1. BaCrF7 (P21/c): DFT-r2SCAN (remark: the magnetic order is undecided) magnetization M 0.00 μB/atom
2. CaHgCd2Se4 (I-42m): r2SCAN+rVV10 magnetization M 0.00 μB/atom
3. TiSn9O20 (C2/m): DFT-r2SCAN magnetization M 0.00 μB/atom
4. OsSn (P213): DFT-r2SCAN magnetization M 0.00 μB/atom
5. LaTaO4 (Pbcm): r2SCAN+rVV10 magnetization M 0.00 μB/atom
6. L21 Co2TiSn: r2SCAN+rVV10 magnetization M 0.50 μB/atom; vs measured: saturation moment per atom = 0.49 μB (full Heusler)
7. Sr7In3N2 (Cmmm): DFT-r2SCAN magnetization M 0.00 μB/atom
8. Ca14CdZnO16 (Pmmm): r2SCAN+U magnetization M 0.00 μB/atom
9. Ho4GaSe3 (I4/mmm): r2SCAN+rVV10 (remark: 4f moments left out) magnetization M 0.00 μB/atom
10. NiSnO3 (R-3): r2SCAN+U magnetization M 0.00 μB/atom
11. titanite-type CaGe2O5 (C2/c): r2SCANh magnetization M 0.00 μB/atom
12. Cu2InSe3 (Cc): HSE06+D3 magnetization M 0.00 μB/atom
13. rhombohedral GeSe (R3m): r2SCAN+rVV10 magnetization M 0.00 μB/atom
14. MgMo2O4 (F-43m): DFT-HSE06 magnetization M 0.00 μB/atom
15. YPtGa3 (I4mm): DFT-r2SCAN magnetization M 0.00 μB/atom
16. Li6Si2O7 (P-421m): DFT-r2SCAN magnetization M 0.00 μB/atom